Simulation summary

Q: What does GGA-PBE give for magnesium zinc oxide (MgZn3O4) (Pmn21)?
A: The length of lattice vector a is 3.295 Å, the b-axis length is 11.37 Å, the cell length c is 5.275 Å, the calculated density is 4.782 g cm⁻³ and the mean nearest-neighbor separation is 1.996 Å.

Q: What does GGA-PBEsol give for the Mo-Co compound MoCo9 (P-6m2) (+1.6% biaxial strain in the (0001) plane)?
A: The length of lattice vector a is 2.553 Å, the cell length c is 19.81 Å, the calculated density is 9.304 g cm⁻³, the mean nearest-neighbor separation is 2.444 Å, the minimum first-shell distance around Co is 2.429 Å and the distance from Co to its farthest first-shell neighbor is 2.609 Å.

Q: What does GGA-PBEsol give for indium gallium nitride (InGaN2) (P3m1) (-1.5% uniaxial strain along [11-20])?
A: The length of lattice vector a is 3.355 Å, the cell length c is 5.516 Å, the calculated density is 6.633 g cm⁻³, the mean nearest-neighbor separation is 1.988 Å, the minimum first-shell distance around In is 2.098 Å and the distance from In to its farthest first-shell neighbor is 2.169 Å.

Task: estimate the GGA-PBE result for barium hafnium titanium oxide (Ba3HfTi2O9) (Amm2).
Answer: length of lattice vector a 4.087 Å, b-axis length 17.35 Å, cell length c 5.797 Å, calculated density 6.708 g cm⁻³, mean nearest-neighbor separation 2.140 Å and minimum first-shell distance around Hf 2.047 Å

Task: estimate the GGA-PBE result for In2AlP2Sb (I-4m2).
Answer: length of lattice vector a 4.256 Å, cell length c 18.03 Å, calculated density 4.478 g cm⁻³, mean nearest-neighbor separation 2.556 Å, minimum first-shell distance around Al 2.450 Å and distance from Al to its farthest first-shell neighbor 2.450 Å

Q: What does rVV10 give for hafnium vanadium sulfide (Hf3VS8) (P-3m1)?
A: The length of lattice vector a is 3.598 Å, the cell length c is 23.10 Å, the calculated density is 5.404 g cm⁻³, the mean nearest-neighbor separation is 2.529 Å, the minimum first-shell distance around Hf is 2.554 Å and the distance from Hf to its farthest first-shell neighbor is 2.554 Å.

Q: What does GGA-PBE give for hafnium zirconium titanium nitride (Hf2ZrTi2N5) (I4/mmm)?
A: The length of lattice vector a is 3.152 Å, the cell length c is 22.25 Å, the calculated density is 9.222 g cm⁻³ and the mean nearest-neighbor separation is 2.148 Å.

Q: What does GGA-PBEsol give for ilmenite CdTiO3 (R-3)?
A: The length of lattice vector a is 5.242 Å, the cell length c is 14.85 Å, the calculated density is 5.874 g cm⁻³ and the mean nearest-neighbor separation is 1.950 Å.
Experimentally, CdTiO3 (R-3) has a = 5.234, c = 14.822 Å (ilmenite, powder) and a density of 5.8 g/cm³ (ilmenite).